Calculated properties

With PBEsol+DMFT, we obtain for trigonal Ti₆O (P3̄1c) (under biaxial strain of +2.4% in the (101̄0) plane) a highest long-lived on-site d-electron moment in the paramagnetic (PM) phase of 0.153 μB, a max. d-shell μ_inst of 1.657 μB and a quasiparticle mass enhancement factor m*/m_b of 1.258.